Simulation summary

DFT-HSE06 run on Pr3Al4AmO12 [C2] (remark: 4f levels left out) finished: calculated band gap = 2.90 eV